## Al₅PtRh₄ in P4/mmm, no. 123, (110) face, 6.2 Å thick film
hybrid DFT (HSE06) results
WF: 4.79 eV

## GaZn₂LaGe in Imm2, no. 44, (100) face, 8.5 Å thick film
hybrid DFT (HSE06) results
WF: 3.97 eV

## NiRh₈ in I4/mmm, no. 139, (110) face, 22.5 Å thick film
hybrid DFT (HSE06) results
WF: 5.19 eV

## Mn₂WTa₃ in P4/mmm, no. 123, (101) face, 11.7 Å thick film
DFT (LDA) results
WF: 3.83 eV